In4AlN5 [Imm2]; DFT-PBEsol; shear modulus (Hill average): 61.89 GPa; Young's modulus (Hill average): 162.6 GPa; highest zone-centre vibration of the computed cell: 664.3 cm⁻¹; Poisson's ratio (Hill average): 0.314; Vickers hardness (empirical estimate): 9.345 GPa; longitudinal speed of sound in a polycrystal: 5.954 km/s
Sr2TiPbO6 [C2/m]; MACE-MPA-0 (machine-learned potential); shear modulus (Hill average): 59.67 GPa; Young's modulus (Hill average): 156.4 GPa; Poisson's ratio (Hill average): 0.311; longitudinal speed of sound in a polycrystal: 5.843 km/s; transverse speed of sound in a polycrystal: 3.061 km/s; elastic Debye temperature: 425.7 K
Mo2PtCu [Pmm2]; EAM (force field); shear modulus (Hill average): 20.04 GPa; Young's modulus (Hill average): 57.13 GPa; Poisson's ratio (Hill average): 0.426; longitudinal speed of sound in a polycrystal: 3.539 km/s; transverse speed of sound in a polycrystal: 1.273 km/s; elastic Debye temperature: 174.1 K
Sc4As3S [Cmmm]; MACE-MPA-0 (machine-learned potential); shear modulus (Hill average): 59.87 GPa; Young's modulus (Hill average): 144.9 GPa; Poisson's ratio (Hill average): 0.210; longitudinal speed of sound in a polycrystal: 5.996 km/s; transverse speed of sound in a polycrystal: 3.632 km/s; elastic Debye temperature: 440.5 K
Ti2SiGe [P2/m]; PET-OMAD-S (machine-learned potential); shear modulus (Hill average): 39.17 GPa; Young's modulus (Hill average): 106.5 GPa; Poisson's ratio (Hill average): 0.359; longitudinal speed of sound in a polycrystal: 5.684 km/s; transverse speed of sound in a polycrystal: 2.666 km/s; elastic Debye temperature: 363.9 K
YCoH6 [R-3m]; SevenNet-l3i5 (machine-learned potential); shear modulus (Hill average): 29.62 GPa; Young's modulus (Hill average): 80.33 GPa; elastic constant C11: 150.4 GPa; elastic constant C12: 74.55 GPa; elastic constant C13: 64.01 GPa; elastic constant C33: 133.0 GPa
ScRuNiGa [F-43m]; PET-OMat-S (machine-learned potential); shear modulus (Hill average): 67.55 GPa; Young's modulus (Hill average): 176.6 GPa; elastic constant C11: 229.1 GPa; elastic constant C12: 114.8 GPa; elastic constant C44: 75.53 GPa; Poisson's ratio (Hill average): 0.307
KNa2YCl6 [R3]; DFT-r2SCAN; shear modulus (Hill average): 7.95 GPa; Young's modulus (Hill average): 21.06 GPa; elastic constant C11: 30.66 GPa; elastic constant C12: 16.68 GPa; elastic constant C13: 14.23 GPa
MgZn7S4O4 [Cm]; DFT-PBEsol; shear modulus (Hill average): 33.88 GPa; Young's modulus (Hill average): 91.28 GPa; highest zone-centre vibration of the computed cell: 552.4 cm⁻¹; energy of mixing from MgZn7O8 and MgZn7S8 in the P3m1 structure: 65.88 meV/atom; Poisson's ratio (Hill average): 0.347; longitudinal speed of sound in a polycrystal: 5.614 km/s
TaMoNiPt [Pmmm]; PET-OMat-S (machine-learned potential); shear modulus (Hill average): 94.66 GPa; Young's modulus (Hill average): 249.7 GPa; Poisson's ratio (Hill average): 0.319; longitudinal speed of sound in a polycrystal: 4.903 km/s; transverse speed of sound in a polycrystal: 2.529 km/s; elastic Debye temperature: 342.7 K
TiSn3SSe7 [P3m1]; rVV10; shear modulus (Hill average): 18.00 GPa; Young's modulus (Hill average): 46.12 GPa; elastic constant C11: 98.49 GPa; elastic constant C12: 28.85 GPa; elastic constant C13: 18.01 GPa; elastic constant C33: 34.53 GPa
Al6P2AsSb3 [P3m1]; PET-OMAD-S (machine-learned potential); shear modulus (Hill average): 30.50 GPa; Young's modulus (Hill average): 78.58 GPa; elastic constant C11: 102.2 GPa; elastic constant C12: 44.24 GPa; elastic constant C13: 34.76 GPa; elastic constant C33: 125.6 GPa